When the (001) surface of rutile HfO2 in P42/mnm (11.3 Å film) is calculated with HSE06@PBE, the calculated band-gap energy is 5.1 eV. As measured, bulk HfO2 (phase not stated) has a band gap of 5.8 eV.